1. NaSr₃RuO₆ (R-3c, no. 167): r²SCAN single-crystal elastic constant C11 187 GPa, single-crystal elastic constant C12 75.4 GPa, single-crystal elastic constant C13 56.4 GPa, single-crystal elastic constant C33 190 GPa, single-crystal elastic constant C44 60.8 GPa, single-crystal elastic constant C14 -1.0 GPa